DFT results

At the PBEsol level, GaAlBP3 (P3m1) shows a speed of sound (shear waves, polycrystal) of 4.334 km s⁻¹ and a Θ_D (elastic) of 553.7 K.